Crystal	Symmetry	Functional	Remark	Highest zone-center phonon [cm-1]
CuAl2AsSe2	#119	PBEsol	without LO-TO splitting	396
HfTiNbSn	#99	PET-OMat-S (machine-learned potential)	without LO-TO splitting	243
SrYAu2Zn2	#164	PBEsol	without LO-TO splitting	180
Tl2ZrSe3	#11	PET-OMAD-S (machine-learned potential)	without LO-TO splitting	220
Ag2Zn3Ga2	#12	PET-OMat-S (machine-learned potential)	doubtful: it relaxed to a cell whose proportions differ from the given one's by over 8%; without LO-TO splitting	147
PdAuIn2	#225	PBEsol	without LO-TO splitting	129
SmScGe	I4/mmm	MACE-MPA-0 (machine-learned potential)	without LO-TO splitting	204
Zr5GaSn2	#140	SevenNet-l3i5 (machine-learned potential)	without LO-TO splitting	246